InGaZnO4 (P2/m), vanadium (V, which isn't a vacancy) on Ga's site, Ga and Zn ordered in rows, charge +1, spin 1/2, about Cs symmetry, nucleus: O with 1 Ga at 1.87 Å, 2 Zn at 2.02 Å and 1 V at 2.12 Å, 2.12 Å from the atom with the most spin
functional: r2SCAN on HSE06 geometries
quadrupole coupling eQVzz/h of ¹⁷O: -2.49 MHz
net spin on the atom (in its Voronoi cell): 0.008 electrons